According to HISS, Ag2In2Se3S (Pm) has an excess enthalpy over a mechanical mixture of Pmn21 AgInS2 and Pmn21 AgInSe2 of -2.249 meV per atom.